Q: What does ωB97X-D3(BJ) give for the first-order saddle point on the gas-phase ligand-exchange pathway from AlH(CH₃)₂ + SiH₂Cl₂ to Al(CH₃)₂Cl + SiH₃Cl (on the singlet potential energy surface)?
A: The magnitude of the imaginary vibrational frequency is 226 cm^-1, the aluminum–silicon interatomic distance for the additional bond joining the reactants is 2.90 angstrom, the Mayer bond index of the additional Al–Si bond joining the two reactants is 0.18 and the overall charge on the first reactant's atoms by Hirshfeld (stockholder) partitioning is 0.04 e.

Task: estimate the HSE06 result for an Al-on-Zn substitution adjacent to a Zn-site vacancy in B4 ZnO (minimum-energy configuration at every charge state) (remark: not checked against measurements).
Answer: ε(0/-1) − E_VBM at ΔV/V = -1.5% (hydrostatic) 0.809 eV, ε(0/-1) − E_VBM at ΔV/V = +1.5% (hydrostatic) 0.860 eV, ε(0/-1) − E_VBM at -2% biaxial (001) strain 0.803 eV, ε(0/-1) − E_VBM at +2% biaxial (001) strain 0.862 eV, thermodynamic transition level (0/-1) relative to the valence band maximum, uniaxial stress along [100] giving -1% strain, energetically preferred orientation 0.818 eV and thermodynamic transition level (0/-1) relative to the valence band maximum, uniaxial stress along [100] giving +1% strain, energetically preferred orientation 0.825 eV

Q: What does PBE0-D3(BJ)//ωB97X-D3(BJ) give for the gas-phase dissociation RuMe(CO) → RuMe + CO (remark: not checked against measurements)?
A: The 0 K bond dissociation energy is 2.17 eV.

Task: estimate the rev-vdW-DF2 result for Mo(HN(CH3)2)(N(CH3)2)N adsorbed on Mo/N-terminated β-Mo2N(001) (remark: this method missed its lab check).
Answer: formation energy w.r.t. Mo(s) + CH₄(g) + NH₃(g) + H₂(g) 1.87 eV

Task: estimate the r2SCAN-D4//ωB97X-D3(BJ) result for the gas-phase dissociative electron attachment e⁻ + SiH2(NEtMe) → SiH2 + NEtMe⁻ (remark: not checked against measurements).
Answer: thermodynamic threshold energy at 0 K 2.56 eV

Q: What does PBEsol give for the fcc Cu(111) / Hf-terminated CuAl2-type Hf2Si(110) junction (written bottom/top, 13:3 surface unit cells matched, mismatch strain up to 0.9%, each crystal twisted by 11° from the previous one (close-packed rows)) (remark: the same calculation in r2SCAN missed its lab check; an idealized interface)?
A: The Wad (Hf₂Si on Cu) is 3.28 J/m².

Task: estimate the r2SCAN+rVV10 result for an O atom (bonded to 2 H, and to Ru of the surface) of intact adsorbed H2O on uncovered (0001) face of ruthenium (surface coverage 0.99 nm⁻²).
Answer: oxygen–hydrogen bond length 0.97 angstrom, O–Ru bond length to the surface 2.26 angstrom and height above the topmost non-hydrogen atom of the adsorbate-free surface 2.3 angstrom

Task: estimate the LC-ωPBE-D3(BJ)/SMD//B3LYP-D4 result for Si–Si oxidation in SiHF₂–SiH₃ (Si cluster model) by CH3COOOH(aq) (multistep oxidation in 1 M etchant with 3 extra explicit solvent waters) (remark: this method missed its lab check; in ωB97M-V/SMD it lies below a neighboring minimum, so is no barrier from that side).
Answer: activation free energy ΔG‡ from the isolated reactants to TS1 at 25 °C (H transfer with formation of the Si-O bond) 28.5 kJ mol⁻¹

Q: What does HSE06 give for the Si₂N dangling-bond center near the Si(001)–Si₂N₂O interface after H addition (4.7 Å deep in a-Si₂N₂O, measured from interface 2) (remark: one site in one model; a lower structure may be missing; not checked against measurements)?
A: The E(products) − E(reactants) for passivation by atom exchange with molecular H₂, with εF at silicon midgap is -1.97 eV.

Task: estimate the r2SCAN ΔSCF on r2SCAN+rVV10 geometries result for a Cl atom (bonded to Sn, and to Ru of the surface; Cl-Sn 2.78 Å, Cl-surface Ru 2.40 Å) of intact adsorbed SnCl4 on bare, unpassivated (110) RuAl (surface coverage 1.00 nm⁻²) (remark: its lab check passed, but had no case like this; partly dissociated, with a bond stretched by over 18%; at best metastable, as a reacted form is lower).
Answer: chlorine 2p3/2 electron binding energy below the Fermi level after calibration against a single experimental peak 197.60 eV

Q: What does PBEsol (partly with r2SCAN force constants) + T-matrix and Boltzmann transport give for a Sb-on-Ga substitution in GaInZnO₄ (R3m, No. 160) (ordered cell, defect charge +2, defect density 1e20 cm⁻³, scattering by free carriers not included) (remark: the same calculation in r2SCAN missed its lab check on dopants that give free carriers; the real, disordered material conducts heat much less well)?
A: The avg. phonon-defect scattering rate (ΔM only, f = 0.5 THz) is 0.0035 ns⁻¹, the avg. phonon-defect scattering rate (ΔM only, f = 1 THz) is 0.058 ns⁻¹, the avg. phonon-defect scattering rate (ΔM only, f = 1.5 THz) is 0.34 ns⁻¹, the avg. phonon-defect scattering rate (ΔM only, f = 2 THz) is 1.2 ns⁻¹, the avg. phonon-defect scattering rate (ΔM only, f = 3 THz) is 3.3 ns⁻¹ and the avg. phonon-defect scattering rate (ΔM only, f = 4 THz) is 28 ns⁻¹.

Task: estimate the r2SCAN result for an In atom (with a share of the trapped electrons; neighbours O at 2.09, 2.31, 2.34, 2.48 and 2.59 Å; nearest metal In at 3.18 Å; 1.75 Å from the defect) at an O vacancy (charge 0; the missing O was bonded to 2 In and 1 Ga; nearest metals In at 1.6 Å, In at 1.8 Å, In at 2.7 Å, Ga at 2.8 Å and Ga at 3.4 Å) in amorphous oxide with a metal composition of In:Ga:Zn = 2:1:1 (remark: not checked against measurements; a learned potential made the glass; with the core hole its sign may differ).
Answer: initial-state indium 1s core-electron binding energy minus its mean value in the film without defects 0.58 eV and initial-state contribution to the In 1s binding energy shift, referenced to the same atom with no defect present 0.09 eV